Nb2TaMoP4 in P-6m2 by revPBE => density of states within about 0.4 eV of the Fermi level 0.343 states/eV per atom
VCrSe2 in C2/m, +2.4% [010] uniaxial strain, lateral dimensions fixed by PBE => density of states within about 0.4 eV of the Fermi level 0.622 states/eV per atom, largest spin moment on one atom 3.451 μB, energy relative to the unstrained cell 3.609 meV/atom, uniaxial stress, positive in tension 2.829 GPa
La2NiAl8 in P4/mmm, +2.25% shear, axes [001] and [110] by PBE => density of states within about 0.4 eV of the Fermi level 0.400 states/eV per atom, energy relative to the unstrained cell 1.383 meV/atom, shear stress 0.981 GPa
Mo3ReS8 in Imm2, -2.4% uniaxial strain along [100] by PBE+D3(BJ) => density of states within about 0.4 eV of the Fermi level 0.220 states/eV per atom, energy relative to the unstrained cell 6.119 meV/atom, uniaxial stress, positive in tension -4.961 GPa